DFT results

At the LDA level, the (010) surface of Sc2S2Te (space group Immm) (7.6 Å film) (remark: doubtful: it includes the strain energy of another functional's geometry) shows a specific surface energy of 0.56 J m-2. At the MS2 level, the PbSnTe2 (11-20) surface (space group R3m) (8.8 Å film) (remark: doubtful: it includes the strain energy of another functional's geometry) shows a specific surface energy of 0.31 J m-2. At the GGA-PBEsol level, the Mn2IrN (11-20) surface (space group P-6m2) (4.0 Å film) (remark: doubtful: the cell isn't fully relaxed) shows a specific surface energy of 3.34 J m-2. According to PET-OMat-S (machine-learned potential), the Ta2VO6 (100) surface (space group P4_2/mnm) (9.5 Å film) (remark: not the ground state) has a specific surface energy of 1.07 J m-2. At the r²SCAN level, the (110) surface of Cu8Sb (space group I4/mmm) (11.0 Å film) shows a specific surface energy of 1.79 J m-2. According to r²SCAN, the Ba3Cu2Si4 (001) surface (space group C2/m) (8.7 Å film) has a specific surface energy of 0.89 J m-2. At the GGA-PBEsol level, the ScCuOS (11-20) surface (space group R-3m) (5.4 Å film) shows a specific surface energy of 0.97 J m-2. At the HSE level, the La2Sb (001) surface (space group Pnma) (21.0 Å film) (remark: doubtful: it includes the strain energy of another functional's geometry) shows a specific surface energy of 0.83 J m-2. According to PET-OMAD-S (machine-learned potential), the WAl (001) surface (space group P4/nmm) (11.6 Å film) has a specific surface energy of 1.35 J m-2. According to PET-OMat-S (machine-learned potential), the LiAuS2 (100) surface (space group C2/m) (16.8 Å film) has a specific surface energy of 0.15 J m-2. At the PET-MAD-S 1.6 (machine-learned potential) level, the SrGeF6 (001) surface (space group Fm-3m) (12.6 Å film) shows a specific surface energy of 0.35 J m-2. According to EAM (force field), the PtNi3 (100) surface (space group I4/mmm) (3.6 Å film) has a specific surface energy of 2.38 J m-2. According to MACE-MPA-0 (machine-learned potential), the Ca3SiO4Br2 (010) surface (space group P-1) (14.6 Å film) has a specific surface energy of 0.45 J m-2. According to PET-MAD-S 1.6 (machine-learned potential), the Rh2CuAl8 (010) surface (space group C2/m) (13.6 Å film) has a specific surface energy of 1.16 J m-2. At the r²SCAN+rVV10 level, the PbCdSnS3 (11-20) surface (space group P3m1) (8.1 Å film) shows a specific surface energy of 0.39 J m-2. According to r²SCAN+rVV10, the (110) surface of YLuS3 (space group Cmcm) (3.6 Å film) has a specific surface energy of 1.10 J m-2.